formula  symmetry  method  mean distance from Co to its 9 nearest neighbours [Å]
orthorhombic Pt2Co5NiGe4  Fmm2, No. 42  PBEsol  2.523